DFT results

PET-OMat-S (machine-learned potential) run on MoCrP4 in Cm finished: E_form = -0.45 eV per atom
GGA-PBEsol run on Pt2Pd6AsP in Cm finished: E_form = -0.33 eV per atom
GGA-PBEsol run on BaSrPt in F-43m finished: E_form = -0.57 eV per atom
GGA-PBEsol run on Pt5Zn3 in Cmmm finished: E_form = -0.44 eV per atom
GGA-PBEsol run on MgCuAgI4 in I-4 finished: E_form = -0.69 eV per atom
r²SCAN-L run on La2Y2Zn3Ga in R3m (remark: doubtful: it includes the strain energy of another functional's geometry) finished: E_form = -0.41 eV per atom
GGA-PBEsol run on YNb2Ru3 in P4/mmm finished: E_form = -0.27 eV per atom
HSE run on Ag2Cu5 in I4/mmm (remark: doubtful: it includes the strain energy of another functional's geometry) finished: E_form = 0.05 eV per atom